First-principles data

Y3Sc3RhSi2 (space group P-62m) | DFT (LDA) | calculated E<sub>g</sub>: 0.00 eV
tetragonal Al<sub>2</sub>TeSe<sub>4</sub> (space group I4/m) | GW (G₀W₀@HSE06) | calculated E<sub>g</sub>: 2.75 eV
monoclinic BiSbSTeSe (space group Cm), +1% (100) biaxial strain | HLE16 | calculated E<sub>g</sub>: 0.70 eV
hexagonal YSeF (space group P6<sub>3</sub>mc) | DFT-HSE06 | calculated E<sub>g</sub>: 3.52 eV
orthorhombic La<sub>2</sub>NiGe<sub>3</sub> (space group Pmm2) | PBEsol+DMFT | calculated E<sub>g</sub>: 0.00 eV [experimental value: La2NiGe3 (AlB2-derived hexagonal): band gap = 0 eV (a metal, no gap)]
hexagonal LiBa<sub>2</sub>AgP<sub>2</sub> (space group P-6m2) | revM06 | calculated E<sub>g</sub>: 2.40 eV
awaruite (Ni<sub>3</sub>Fe), +2.4% biaxial strain parallel to (001), zero out-of-plane strain | DFT-HSE06 | calculated E<sub>g</sub>: 0.00 eV
tetragonal KNaLiVS<sub>4</sub> (space group I-4) | HSEsol | calculated E<sub>g</sub>: 2.36 eV